Computed values

PBE0-D3(BJ)//ωB97X-D3(BJ) gives gaseous SiCl2(OSiH3) (name: dichloro(siloxo)silicon) (remark: not checked against measurements) a vertical IE of 8.88 eV, an adiabatic IE of 7.37 eV, a vertical electron affinity (VEA) of 1.48 eV, an adiabatic electron affinity of 2.55 eV and a vertical photodetachment energy of the anion of 3.56 eV.
r²SCAN-D4//ωB97X-D3(BJ) predicts that gaseous RuI3 (name: ruthenium triiodide) (remark: not checked against measurements) has a vertical IE of 8.12 eV and an adiabatic electron affinity of 3.45 eV.
CCSD(T)//ωB97X-D3(BJ) gives gaseous SiHBr (name: bromosilylene) a vertical IE of 9.37 eV and an adiabatic IE of 9.03 eV.
CCSD(T)//ωB97X-D3(BJ) predicts that gaseous PH2(NMe2) (name: (dimethylamino)phosphine) (remark: not checked against measurements) has a vertical IE of 8.81 eV and an adiabatic IE of 7.88 eV.
B2GP-PLYP-D3(BJ)//ωB97X-D3(BJ) gives gaseous BH2(NMe3) (name: dihydrido(trimethylamine)boron) (remark: not checked against measurements) a vertical IE of 5.62 eV and an adiabatic IE of 5.05 eV.
B2GP-PLYP-D3(BJ)//ωB97X-D3(BJ) gives gaseous MoCl5 (name: molybdenum pentachloride) (remark: not checked against measurements) a vertical IE of 8.86 eV, an adiabatic IE of 8.88 eV, a vertical electron affinity (VEA) of 3.60 eV, an adiabatic electron affinity of 3.98 eV and a vertical photodetachment energy of the anion of 4.07 eV.
ωB97M-V//ωB97X-D3(BJ) predicts that gaseous Ni(CO)2(py) (name: dicarbonyl(pyridine)nickel) (remark: not checked against measurements; the double hybrid and the other functionals disagree) has a vertical IE of 6.70 eV and an adiabatic IE of 6.06 eV.
r²SCAN-D4//ωB97X-D3(BJ) gives gaseous RhBr(CO)3 (name: bromotricarbonylrhodium) (remark: not checked against measurements) a vertical IE of 9.11 eV, an adiabatic IE of 8.97 eV, a vertical electron affinity (VEA) of 1.36 eV, an adiabatic electron affinity of 1.91 eV and a vertical photodetachment energy of the anion of 2.66 eV.
B2GP-PLYP-D3(BJ)//ωB97X-D3(BJ) predicts that gaseous BCl2(NH2) (name: aminodichloroborane) has a vertical IE of 10.99 eV.
PBE0-D3(BJ)//ωB97X-D3(BJ) gives gaseous MoOFCl (name: chlorofluorooxomolybdenum) (remark: not checked against measurements) a vertical IE of 9.78 eV, an adiabatic IE of 9.39 eV, a vertical electron affinity (VEA) of 1.67 eV, an adiabatic electron affinity of 1.76 eV and a vertical photodetachment energy of the anion of 1.85 eV.
r²SCAN-D4//ωB97X-D3(BJ) predicts that gaseous GaMe(dmae) (name: (2-dimethylaminoethoxo)(methyl)gallium) (remark: not checked against measurements) has a vertical IE of 6.35 eV, an adiabatic IE of 5.21 eV, a vertical electron affinity (VEA) of 0.20 eV, an adiabatic electron affinity of 0.77 eV and a vertical photodetachment energy of the anion of 1.33 eV.
ωB97M-V//ωB97X-D3(BJ) gives gaseous OsH2 (name: osmium dihydride) (remark: not checked against measurements) a vertical IE of 8.38 eV, an adiabatic IE of 8.33 eV, a vertical electron affinity (VEA) of 0.70 eV, an adiabatic electron affinity of 1.44 eV and a vertical photodetachment energy of the anion of 2.11 eV.
PBE0-D3(BJ)//ωB97X-D3(BJ) predicts that gaseous Pt(OAc)2 (name: bis(acetato)platinum) (remark: not checked against measurements) has a vertical IE of 8.80 eV, an adiabatic IE of 8.60 eV, an adiabatic electron affinity of 1.34 eV and a vertical photodetachment energy of the anion of 3.28 eV.
ωB97M-V//ωB97X-D3(BJ) predicts that gaseous Hf(NH2)2 (name: diamidohafnium) (remark: not checked against measurements; the spin-orbit correction may lower a closed shell slightly too much) has a vertical IE of 6.63 eV and an adiabatic IE of 6.36 eV.
r²SCAN-D4//ωB97X-D3(BJ) gives gaseous SiH3Cl (name: chlorosilane) (remark: this method's mean absolute error is over its lab check's limit) a vertical IE of 11.29 eV.
PBE0-D3(BJ)//ωB97X-D3(BJ) gives gaseous ZnMe(OEt) (name: ethoxo(methyl)zinc) (remark: not checked against measurements) a vertical IE of 9.12 eV and an adiabatic IE of 8.73 eV.
PBE0-D3(BJ)//ωB97X-D3(BJ) gives gaseous Zn(NHtBu) (name: (tert-butylamido)zinc) (remark: not checked against measurements) a vertical IE of 7.44 eV, a vertical electron affinity (VEA) of 1.03 eV, an adiabatic electron affinity of 1.21 eV and a vertical photodetachment energy of the anion of 1.46 eV.
CCSD(T)//ωB97X-D3(BJ) predicts that gaseous TaF3(OH) (name: trifluoro(hydroxo)tantalum) (remark: not checked against measurements) has a vertical IE of 8.41 eV, an adiabatic IE of 6.98 eV, a vertical electron affinity (VEA) of 0.87 eV, an adiabatic electron affinity of 1.66 eV and a vertical photodetachment energy of the anion of 2.26 eV.
ωB97M-V//ωB97X-D3(BJ) gives gaseous HfBr2 (name: hafnium dibromide) (remark: not checked against measurements; spin-contaminated) a vertical IE of 8.16 eV, an adiabatic IE of 7.57 eV, a vertical electron affinity (VEA) of 1.27 eV, an adiabatic electron affinity of 1.35 eV and a vertical photodetachment energy of the anion of 1.46 eV.
B2GP-PLYP-D3(BJ)//ωB97X-D3(BJ) gives gaseous Ru(MeCp)H (name: hydrido(methylcyclopentadienyl)ruthenium) (remark: not checked against measurements) a vertical IE of 7.32 eV, an adiabatic IE of 7.00 eV and a vertical electron affinity (VEA) of 0.38 eV.
r²SCAN-D4//ωB97X-D3(BJ) gives gaseous ReCl2 (name: rhenium dichloride) (remark: not checked against measurements) a vertical IE of 9.18 eV, an adiabatic IE of 8.68 eV, a vertical electron affinity (VEA) of 1.93 eV, an adiabatic electron affinity of 1.93 eV and a vertical photodetachment energy of the anion of 1.98 eV.
PBE0-D3(BJ)//ωB97X-D3(BJ) gives gaseous Si(SiH3)Cl3 (name: trichloro(silyl)silane) a vertical IE of 10.39 eV and an adiabatic IE of 9.58 eV.
r²SCAN-D4//ωB97X-D3(BJ) gives gaseous Hf(iPr)Cl3 (name: trichloro(isopropyl)hafnium) (remark: not checked against measurements) a vertical IE of 9.09 eV, an adiabatic IE of 8.30 eV, a vertical electron affinity (VEA) of 0.28 eV, an adiabatic electron affinity of 0.75 eV and a vertical photodetachment energy of the anion of 1.83 eV.
B2GP-PLYP-D3(BJ)//ωB97X-D3(BJ) gives gaseous TaF4Cl (name: chlorotetrafluorotantalum) (remark: not checked against measurements) a vertical IE of 12.98 eV, an adiabatic IE of 11.29 eV, a vertical electron affinity (VEA) of 0.82 eV, an adiabatic electron affinity of 1.42 eV and a vertical photodetachment energy of the anion of 2.10 eV.